Task: estimate the MVS result for the (001) surface of BaPtIn2 in Cmcm (12.0 Å film).
Answer: electronic density of states near the Fermi level (within about 0.2 eV) 0.533 states/eV per atom

Task: estimate the WC result for the (110) surface of CaMgLa2 in P4/mmm (5.7 Å film) (remark: doubtful).
Answer: electronic density of states near the Fermi level (within about 0.2 eV) 1.269 states/eV per atom